First-principles data

At the r²SCAN level, BaLaNO (Cm) shows an atomic volume of 20.0 Å³ per atom.